Calculated properties

Compound; Space group; Case; Theory; Diffusion barrier of interstitial lithium along the most favourable path [eV]
FeCrTeO6; P42nm; ion: Li, by: interstitial, directions: 1; r2SCAN+U (on a learned potential's structures, which DFT didn't relax again where its forces were small, with any size correction from that potential's own relaxations); 0.663
barium indium tantalate (Ba2InTaO6); Fm-3m; ion: Li, by: interstitial, directions: 1; r2SCAN (on a learned potential's structures, which DFT didn't relax again where its forces were small, with any size correction from that potential's own relaxations); 1.122